DFT-r2SCAN run on C-for-O substitution near the interface of a-SiO2 capping a-InGaZnO4 (model 2), within non-crystalline InGaZnO4, 3.4 Å from interface no. 2 (remark: one site in one model; one charge is only metastable; the glass itself may hold the carrier; the same calculation in HSE06 missed its lab check) finished: E(-1/-2) − E_V, with E_V of amorphous InGaZnO4 = 1.72 eV